Task: estimate the WC result for a (110) slab of CsSnS3 (around 7 Å in thickness).
Answer: E_vac − E_VBM 5.1 eV

Q: What does MACE-MPA-0 (machine-learned potential) give for Y6MnAs2 (space group P-62m) (remark: without LO-TO splitting)?
A: The highest-frequency Γ mode without LO–TO splitting is 164 1/cm.

Task: estimate the rev-vdW-DF2 result for a two-dimensional (2D) nanosheet of RhSb3S8 (space group R-3m) (1-layer slab).
Answer: computed energy gap 0.0 eV

Task: estimate the HSE06 result for a (001) film of TaMoB (about 8 Å thick (on the ordered crystal's own axes), with Re for the outermost Mo).
Answer: computed energy gap 0.0 eV